Computed values

Task: estimate the RPBE result for vanadium on the Ni site in MnP-type NiSi (space group Pnma) (remark: not checked against measurements).
Answer: defect relaxation volume 5.6 Å³, solute local moment 0.0 μB, total magnetization change on defect formation 0.0 μB, formation energy sensitivity to equibiaxial tensile strain in the (001) plane, ∂E_form/∂ε -1 meV/% and slope of defect formation energy vs. axial tensile strain, uniaxial stress in the [100] direction -41 meV/%

Q: What does r2SCAN meta-GGA give for Ru_La in hexagonal La2O3 (remark: the spin is unsure)?
A: The unpaired electron count at charge -3 is 0.0, the Ru local moment for q = +5 (PAW sphere) is 1.51 μB, the Ru local moment for q = +3 (PAW sphere) is 1.26 μB, the Ru local moment for q = +2 (PAW sphere) is 2.17 μB, the Ru local moment for q = 0 (PAW sphere) is 2.33 μB and the Ru local moment for q = -1 (PAW sphere) is 1.68 μB.